Computed values

| Compound | Space group | Functional | Lowest optical phonon at the zone centre (negative if imaginary) [cm⁻¹] |
|---|---|---|---|
| AgLi7O4 | R-3m | MACE-MPA-0 (machine-learned potential) | -89.77 |